Simulation summary

Within PBEsol, monoclinic HfTi2PdNi3P4 (space group #6) is found to have a formation energy of -1.0 eV per atom.

triclinic BaSrY2O5 (space group #2) (under biaxial strain of +0.75% in the (001) plane) was studied in r²SCAN, where its first-shell Y bond distance (max.) equals 2.451 Å and its strain component in the direction normal to (001) equals -0.730 %.

Within PET-OMat-S (machine-learned potential), cubic VFe3 (space group #223) is found to have a Voigt–Reuss–Hill shear modulus of 86.24 GPa, an isotropic Young's modulus in the Voigt–Reuss–Hill (VRH) scheme of 225.1 GPa, a second-order elastic constant C11 of 412.3 GPa, a second-order elastic constant C12 of 82.83 GPa, a second-order elastic constant C44 of 54.20 GPa and a ν_VRH of 0.305.

RbNaCu4Cl4I2 (space group Pm) was studied in DSH, where its calculated smallest direct gap equals 5.056 eV.

tetragonal TaAg8 (space group #139) (under biaxial strain of +1.6% in the (001) plane) was studied in AM05, where its DOS within ~0.2 eV of E_F equals 0.649 states/eV per atom.

rhombohedral LuZn2SbO6 (space group #146) was studied in MACE-MPA-0 (machine-learned potential), where its formation energy equals -2.2 eV per atom.

Within BEEF-vdW, orthorhombic NbRuCoPt (space group #47) is found to have a DOS within ~0.2 eV of E_F of 0.752 states/eV per atom and a Fermi velocity averaged over the Fermi surface of 3.702 10⁵ m/s.

tetragonal PbCl2F (space group #139) was studied in MS-PBEl, where its formation energy equals -1.1 eV per atom.

orthorhombic HgCd2SnS4 (space group #65) (in the HgPb2SnS4 lattice) was studied in TASK, where its DOS within ~0.2 eV of E_F equals 0.133 states/eV per atom.

W3MoO12 (space group I4mm) (-2.4% uniaxial strain along [100]) was studied in GW (G0W0@r²SCAN) (remark: doubtful), where its extinction coefficient κ (λ = 589 nm) equals 0.061.

monoclinic Ca4GeTe2S3 (space group #5) (uniaxially strained by -0.8% along [100]) was studied in HSE06, where its calculated smallest direct gap equals 2.651 eV, its strain energy per atom equals 0.462 meV atom⁻¹ and its σ (uniaxial, tension positive) equals -0.626 GPa.

Within PBEsol+DMFT, MnIr3Pd (space group Imm2) (remark: not the ground state) is found to have a calculated band gap of 0.0 eV.

Within r²SCAN+rVV10, tetragonal BaCaMnO4 (space group #107) (uniaxially strained by +1% along [001]) (remark: doubtful) is found to have an effective mass of electrons of 0.41 m_e.

Within PBEsol+DMFT, Ni3Pd3InSn (space group Pm) (+1% biaxial strain in the (010) plane) is found to have a calculated band gap of 0.0 eV.

Within MACE-MPA-0 (machine-learned potential), orthorhombic Pt3Au7 (space group #38) is found to have a mean atomic volume of 17 A^3/atom.

Within HSEsol, orthorhombic Zn3STe2 (space group #21) (under biaxial strain of -1.5% in the (001) plane) is found to have a calculated smallest direct gap of 1.124 eV.